1. a-Ga-Zn-O (cation ratio Ga:Zn = 1:5), Ga atom (bonded to 4 O; 3.20 Å from the defect) at an O vacancy (charge +2; the missing O was bonded to 1 Ga and 3 Zn; nearest metals Zn at 2.2 Å, Zn at 2.4 Å, Zn at 2.8 Å, Ga at 2.9 Å and Ga at 3.1 Å): r²SCAN (remark: not checked against measurements; a learned potential made the glass; includes a lasting rearrangement of the glass; without the cell's charged background, about 0.2 eV higher per unit of positive charge; with the core hole its sign may differ) initial-state Ga 1s binding-energy shift (relative to its element's mean in the defect-free film) -0.13 eV, initial-state Ga 1s binding-energy shift (relative to the same atom without the defect) -0.13 eV
2. a-In-Ga-O (cation ratio In:Ga = 1:2), Ga atom (bonded to 4 O; 2.86 Å from the defect) at an O vacancy (charge +2; the missing O was bonded to 3 In and 1 Ga; nearest metals Ga at 2.3 Å, In at 2.3 Å, In at 2.4 Å, In at 2.7 Å and Ga at 2.9 Å): r²SCAN (remark: not checked against measurements; a learned potential made the glass; without the cell's charged background, about 0.2 eV higher per unit of positive charge; with the core hole its sign may differ) initial-state Ga 1s binding-energy shift (relative to its element's mean in the defect-free film) 0.23 eV, initial-state Ga 1s binding-energy shift (relative to the same atom without the defect) 0.13 eV